Crystal, Theory, Remark, Minimum adatom–Cl distance in the ground-state adsorption geometry [Å], had at the global-minimum site (zero at the clean surface's outermost atom) [Å], q_Bader at the most stable adsorption site [e], "Absolute value of the Hirshfeld-projected spin moment on the adatom, most stable site [μB]"
"a single Sb adatom on Si(100)-(2×1), with one Cl on each dimer atom", r²SCAN+rVV10, "the adatom is metastable, as it's lower once it enters or rearranges the surface", 3.91, 2.82, 0.06, 2.84